Formula  Symmetry  Method  Remark  Result
BaSrAuP  F-43m, cubic  HSE06  without LO-TO splitting  highest-frequency Γ mode without LO–TO splitting 141 cm⁻¹
SrZnAs  C2/m, monoclinic  HSE06  -  calculated minimum vertical band gap 1.390 eV